Crystal; Symmetry; System; Theory; Remark; Result
an extra Hf atom in amorphous Ta36Si14N50; -; relaxed from the largest voids, mean over sites; r2SCAN meta-GGA; "not checked against measurements; a learned potential made the glass; the glass settled further at some sites"; dissolution energy relative to bulk Hf -2.09 eV
amorphous hydrogenated silicon carbonitride (a-SiCN:H) containing 39 at.% hydrogen (Si36N22C28H54 model); -; one CO molecule, at one cell's lowest site, centred 2.22 Å from the nearest atom of the undisturbed glass, closest contact O to H 2.52 Å; PBE0-D3(BJ) on r2SCAN+rVV10 geometries; "not checked against measurements; the glass is a bond-switching model; for the intact gas, which may also react with the glass"; E(host + dissolved gas) − E(host) − E(free gas) -0.21 eV
titanium nitride Ti2N; P42/mnm, no. 136; point defect Si(N); RPBE on r2SCAN geometries; not checked against measurements; solution energy of Si relative to bulk Si and N2 4.65 eV
vanadium nitride VN; P-6m2, no. 187; point defect Co(N), rich limits set by the pure elements or spontaneous vacancies, ignoring other compounds; optB86b-vdW on r2SCAN geometries; not checked against measurements; "Co impurity formation energy in the V-rich limit, referenced to bulk Co 4.71 eV; Co impurity formation energy in the N-rich limit, referenced to bulk Co 7.45 eV"